Computed values

BEEF-vdW gives Ta4C2N (space group R-3m) a calculated E_g of 0.00 eV.